DFT results

At the DFT (r2SCAN) level, atomic Zr adsorbed on the Si-terminated surface of (130)-oriented C49 ZrSi2 (without reconstruction, thermodynamically most stable termination) (remark: not checked against measurements; its lowest form is Si vacancy plus Si adatom plus Zr adatom; a lower path may exist; may depend on the cell's size; uses lower magnetic states in which it wasn't relaxed; this ideal face wouldn't be stable in equilibrium) shows a jump attempt frequency across [001] in Vineyard's harmonic transition state theory of 140 THz and a magnitude of the imaginary frequency at the saddle point, across [001] of 1.7 THz.
According to DFT (r2SCAN), V_Si at the Si/W-terminated C11b WSi2(110) surface (unreconstructed surface) (remark: not checked against measurements; this ideal face wouldn't be stable in equilibrium) has a jump attempt frequency across [-110] in Vineyard's harmonic transition state theory of 9.4 THz and a magnitude of the imaginary frequency at the saddle point, across [-110] of 1.3 THz.